UWB4 (space group Cmmm, #65) by PBEsol => density 12.57 g/cc, mean nearest-neighbor separation 1.982 Å, lattice parameter a 7.316 Å, cell parameter along the b axis 9.327 Å, unit-cell parameter c 3.603 Å, average W-site bond length (10 nearest neighbors) 2.369 Å